| compound | space group | method | result |
|---|---|---|---|
| V4W2Al3C3 | C2/c, no. 15 | r2SCAN | DOS at the Fermi level 0.43 per eV per atom |
| Mg4PdAu5 | C2/m, no. 12 | r2SCAN | real part of the dielectric function at 633 nm -19; absorptive part ε_2 of the complex permittivity for 633 nm light 12 |
| cubic double perovskite PMW | - | r2SCAN | mean Bader effective charge Q_B of Pb 1.47 e; mean Bader effective charge Q_B of Mg 1.77 e; mean Bader effective charge Q_B of W 3.13 e; mean Bader effective charge Q_B of O -1.30 e |
| HfIrPt2 | P4/mmm, no. 123 | r2SCAN | Hf 5d PDOS at E_F (states/eV/Hf atom) 0.10; Ir 5d PDOS at E_F (states/eV/Ir atom) 0.94; Pt 5d PDOS at E_F (states/eV/Pt atom) 0.70 |